DFT results

Compound; Case; Theory; Shortest adsorbate–surface O–Cu distance [Å]; Largest C-O bond length change upon adsorption [Å]; Largest Si-O bond length change upon adsorption [Å]
SiMe2(OMe)2 adsorbed on bare Cu(111); coverage 1.14 per nm², intact; r2SCAN+rVV10; 2.31; 0.017; 0.012